Computed values

amorphous SiO₂ with 4.1 OH groups/nm², C atom (in a molecule with no bond to the surface; bonded to H and 2 C; one of 5 alike) of intact adsorbed PhSH, coverage 0.69 per nm² by HSE06 ΔSCF on r²SCAN+rVV10 geometries (remark: not checked against measurements; one small patch, and a learned potential made the glass; the surface is metastable, as it has a lower form) → core-level C 1s binding-energy shift (relative to C bonded to H and 2 C in gaseous PhSH, 1.39 and 1.39 Å from its heavy neighbours) -0.76 eV